DFT results

aminated monoclinic HfO2(001), with 3.8 bridging NH2 and 3.8 bridging OH per nm², reaction Mo(CO)6 → MoC6O6* (in which its C bonds to the surface's O), 1.06 nm² cell, gas at 10 Pa
functional: transition-state theory on r2SCAN+rVV10
remark: this method missed its lab check on sticking probabilities; the product can fall back, so it assumes a further step that takes 1 s; the slab has a lower form; with estimated vibrations
log10 of the net rate per site in s⁻¹, ignoring competing reactions (150 °C): -10.4
log10 of the net rate per site in s⁻¹, ignoring competing reactions (250 °C): -11.2
log10 of the net rate per site in s⁻¹, ignoring competing reactions (350 °C): -11.7
log10 of the net rate per site in s⁻¹, ignoring competing reactions (450 °C): -12.1

bare TiN(100) surface, reaction Mo(cht)(CO)3 → C10H7MoO3* + H* (by C-H scission, on the surface's metal atoms; Mo(cht)(CO)3 = tricarbonyl(cycloheptatriene)molybdenum) at a full inhibitor layer of aniline (bound by aniline → C6H6N* + ½ H2; 4.5 per nm²), supercell area 1.78 nm², p_gas = 10 Pa
functional: transition-state theory on optB88-vdW//r2SCAN+rVV10
remark: not checked against measurements; from a constrained structure, not a true saddle; other bonds change too; the final products' energy is unknown; with estimated vibrations
log10 of the net rate per site in s⁻¹, ignoring competing reactions (150 °C): -51.3
log10 of the net rate per site in s⁻¹, ignoring competing reactions (250 °C): -42.1
log10 of the net rate per site in s⁻¹, ignoring competing reactions (350 °C): -35.8

a-SiO₂ (4.1 OH/nm²), reaction CoCp(CO)2 → Co(C5H5)(CO)* + CO (CoCp(CO)2 = dicarbonyl(cyclopentadienyl)cobalt) at a full inhibitor layer of bis(dimethylamino)dimethylsilane (bound by SiMe2(NMe2)2 + H* → SiC4H12N* + C2H7N; 2.1 per nm²), less one molecule per cell,, supercell area 1.45 nm², p_gas = 10 Pa
functional: transition-state theory on HSE06-D3(BJ)//r2SCAN+rVV10
remark: not checked against measurements; one patch of a glass that a learned potential made; the reference layer relaxed to a lower form; the slab has a lower form; with estimated vibrations
log10 of the net rate per site in s⁻¹, ignoring competing reactions (150 °C): -16.0
log10 of the net rate per site in s⁻¹, ignoring competing reactions (250 °C): -13.0
log10 of the net rate per site in s⁻¹, ignoring competing reactions (350 °C): -10.9